When the (110) surface of AgHS in Ama2 (8.6 Å film) is calculated with PBEsol, the computed electronic band gap is 1.58 eV.